Q: What does r²SCAN+D3(BJ) give for Cl2F2La2Se in #166 (uniaxial strain ε = +1.2% along [1-100]) (remark: without LO-TO splitting)?
A: The highest phonon wavenumber at q = 0 (without LO–TO splitting) is 321 cm^-1.

Q: What does r2SCAN give for cubic magnesium peroxide (-3% (001) biaxial strain) (remark: without LO-TO splitting)?
A: The highest phonon wavenumber at q = 0 (without LO–TO splitting) is 932 cm^-1.

Q: What does r2SCAN give for AsCdPSn in #24 (-1% (100) biaxial strain) (remark: without LO-TO splitting)?
A: The highest phonon wavenumber at q = 0 (without LO–TO splitting) is 328 cm^-1.

Task: estimate the PBEsol result for orthorhombic CsPbBr3 in Pnma (+1.6% uniaxial strain along [001]) (remark: without LO-TO splitting).
Answer: highest phonon wavenumber at q = 0 (without LO–TO splitting) 144 cm^-1

Q: What does WC give for PtS in P42/mmc (-1% uniaxial strain along [100]) (remark: without LO-TO splitting)?
A: The highest phonon wavenumber at q = 0 (without LO–TO splitting) is 473 cm^-1.

Task: estimate the HSE06+D3 result for In2SeTe in #8 (uniaxial strain ε = +2% along [010]) (remark: without LO-TO splitting).
Answer: highest phonon wavenumber at q = 0 (without LO–TO splitting) 212 cm^-1

Task: estimate the MACE-MPA-0 (machine-learned potential) result for Pt2RhZn3 in #123 (remark: without LO-TO splitting).
Answer: highest phonon wavenumber at q = 0 (without LO–TO splitting) 192 cm^-1

Q: What does r2SCAN give for InTeS in Cmcm (at 4.5 GPa) (remark: without LO-TO splitting)?
A: The highest phonon wavenumber at q = 0 (without LO–TO splitting) is 264 cm^-1.